Computed values

## SiMe3Cl adsorbed on bare α-MoO3(010), non-dissociative adsorption, θ = 0.77 nm⁻²
ωB97M-V//r²SCAN+rVV10 results
remark: not checked against measurements; at best metastable, as a reacted form is lower in r2SCAN+rVV10
electronic adsorption energy ΔE_ads, exothermic negative: -0.37 eV

## PH3 adsorbed on the clean, buckled-dimer Ge(100)-p(2×2) surface, non-dissociative adsorption, θ = 0.78 nm⁻²
RPA+rSE@PBEsol//r²SCAN+rVV10 results
remark: not checked against measurements
electronic adsorption energy ΔE_ads, exothermic negative: -0.89 eV

## H2S adsorbed on amorphous Si3N4 with 4.3 NH2 and 4.3 NH per nm², coverage 0.86 per nm², intact
r²SCAN+rVV10 results
remark: not checked against measurements; one small patch, and a learned potential made the glass; the surface is metastable, as it has a lower form
electronic adsorption energy ΔE_ads, exothermic negative: -0.53 eV

## NO on Al/Ni-terminated NiAl(110)
optB88-vdW//rev-vdW-DF2 results
remark: the same calculation in rev-vdW-DF2 missed its lab check
adsorbate binding energy (negative = attractive): -2.07 eV
ΔE_form with NH3, H2O and H2 gases as the energy reference: 2.03 eV

## TiCl4 adsorption on fluorinated rutile-phase TiO2(110) (5.2 F_t and 5.2 F_br per nm²), non-dissociative adsorption, θ = 0.87 nm⁻²
RPA+rSE@PBEsol//r²SCAN+rVV10 results
remark: not checked against measurements; depends on the slab's thickness; the surface is metastable, as it has a lower form
electronic adsorption energy ΔE_ads, exothermic negative: -0.41 eV

## atomic F coadsorbed with 5.9 preadsorbed I atoms per nm² on Ru(0001), in-plane cell area 1.02 nm²
r²SCAN+rVV10//rev-vdW-DF2 results
remark: the same calculation in rev-vdW-DF2 missed its lab check on clean surfaces
adsorbate binding energy (negative = attractive): -4.20 eV
change in adsorbate binding energy from the clean surface (positive = weakened, negative = strengthened): 0.01 eV

## H2 on Al-terminated θ-CuAl2(001)
rev-vdW-DF2 results
remark: this method missed its lab check
adsorbate binding energy (negative = attractive): -0.05 eV

## NH2 adsorbed on hydroxylated α-Al2O3(0001), with 15.3 bridging OH per nm², coverage 0.73 per nm², intact
ωB97M-V//r²SCAN+rVV10 results
remark: not checked against measurements
electronic adsorption energy ΔE_ads, exothermic negative: -0.39 eV

## H2 adsorbed on Mo(110) already carrying 1.1 C6H6 adsorbates per square nanometre, in-plane cell area 1.75 nm²
optB88-vdW//rev-vdW-DF2 results
remark: the same calculation in rev-vdW-DF2 missed its lab check on clean surfaces
adsorbate binding energy (negative = attractive): -0.35 eV

## WCl5 adsorbed on bare amorphous InGaZnO4, coverage 0.86 per nm², intact
HSE06-D3//r²SCAN+rVV10 results
remark: not checked against measurements; partly dissociated, with a bond stretched by over 18%; one small patch, and a learned potential made the glass; a bond of the surface opens
electronic adsorption energy ΔE_ads, exothermic negative: -4.14 eV

## CoCp2 adsorbed on α-cristobalite SiO2(101) with 4.9 single silanols per nm², non-dissociative adsorption, θ = 0.61 nm⁻²
rev-vdW-DF2//r²SCAN+rVV10 results
remark: the same calculation in r2SCAN+rVV10 missed its lab check
electronic adsorption energy ΔE_ads, exothermic negative: -0.61 eV

## N2 on Si-terminated MnP-type RhSi(011), axes b < a < c
r²SCAN+rVV10//rev-vdW-DF2 results
remark: the same calculation in rev-vdW-DF2 missed its lab check
adsorbate binding energy (negative = attractive): -0.13 eV
formation energy w.r.t. NH3(g) + H2(g): 1.86 eV